Computed values

NiFeTeO6 (P4_2nm) by r2SCAN+U => mean local plus induced spin moment per Ni atom 1.5 μ_B, mean local plus induced spin moment per Fe atom 4.5 μ_B
C12H8Cl2N4Ni (P2_1/c) by r2SCAN+rVV10 => mean atoms-in-molecules (AIM) charge on Ni 1.17 e, mean atoms-in-molecules (AIM) charge on C 0.36 e, mean atoms-in-molecules (AIM) charge on N -1.28 e, mean atoms-in-molecules (AIM) charge on H 0.12 e, mean atoms-in-molecules (AIM) charge on Cl -0.65 e